Calculated properties

[HSE06] Ga2AlN3 [F222]: energy relative to the C2221 order = 1.509 meV/atom
[PBEsol] AlAsO₄ [P2₁, no. 4]: energy relative to the C2221 order = 176.9 meV/atom